Simulation summary

According to rev-vdW-DF2, WI3 adsorbed on W(110) (remark: a bond is so stretched that an adsorbate may be little more than its pieces; some starts fell apart, so it may be short-lived) has a shortest bond between an W atom of the adsorbate and an W atom of the surface of 2.46 Å, a shortest I–W bond length between adsorbate and surface of 2.79 Å and a W-I bond length of the adsorbed species of 2.67 Å.